Computed values

Within r2SCAN0, Y2Ag2Se3S in No. 8 (remark: doubtful: it includes the strain energy of another functional's geometry) is found to have an E_mix (ref. YAgS2 and YAgSe2, both C2/m) of 2.525 meV per atom.
Within TASK, GdTaO4 in P2/c (-1% biaxial strain in the (001) plane) is found to have a maximum local spin moment of 6.749 μ_B.
SnSi3 in P-4m2 (+1.5% uniaxial strain along [100]) was studied in LMBJ, where its calculated VBM–CBM gap equals 0.8 eV.
Within PET-OMAD-S (machine-learned potential), MoRuAg in No. 107 (remark: without LO-TO splitting) is found to have a highest-frequency Γ mode without LO–TO splitting of 236 cm-1.
B3N2Sb in No. 115 was studied in PET-MAD-S 1.6 (machine-learned potential) (remark: without LO-TO splitting), where its highest-frequency Γ mode without LO–TO splitting equals 1116 cm-1.
K2NaH3F6 in No. 12 was studied in r2SCAN+D4, where its average electron effective mass equals 0.64 m₀.
Within PET-MAD-S 1.6 (machine-learned potential), Co3Si in P63/mmc (+2.4% uniaxial strain along [0001]) (remark: without LO-TO splitting) is found to have a highest-frequency Γ mode without LO–TO splitting of 361 cm-1.
PtS2Cl2 in No. 12 (+1.6% [010] uniaxial strain) was studied in vdW-DF3-opt2 (remark: without LO-TO splitting), where its highest-frequency Γ mode without LO–TO splitting equals 430 cm-1.
Within HSEsol, BaMgAl in I4/mmm (+1% uniaxial strain along [110]) is found to have a volume of 31 Å3/atom.
Within r2SCAN, TaTiAu8 in No. 65 is found to have a volume of 17 Å3/atom.
Mg7BeSe8 in P3m1 was studied in PBEsol, where its ε_∞ (isotropic average) equals 4.938, its direction-averaged lattice contribution to the thermal conductivity at 300 K equals 8.746 W/m·K, its κ_ph(300 K) perpendicular to the c axis equals 8.553 W/m·K, its κ_ph ∥ c at 300 K equals 9.131 W/m·K, its orientation-averaged phonon thermal conductivity at 300 K for isotopically pure material equals 9.182 W/m·K and its orientationally averaged refractive index in the long-wavelength limit equals 2.222.
Within HSE06, Co6ZnGaSn4 in No. 191 (remark: doubtful: the reference from which the result counts may be unsound) is found to have an E_f of 0.0 eV per atom.
MgZn2WN4 in No. 121 was studied in r2SCAN, where its volume equals 12 Å3/atom.
Within PBEsol, NbNiCuIn in No. 216 (lattice fixed to that of HfNiCuIn) (remark: without LO-TO splitting) is found to have a highest-frequency Γ mode without LO–TO splitting of 172 cm-1.
Li2AlRhO4 in No. 10 was studied in HSE06, where its volume equals 9 Å3/atom.
WAlC2 in P3m1 was studied in HSE06 (remark: without LO-TO splitting), where its highest-frequency Γ mode without LO–TO splitting equals 822 cm-1.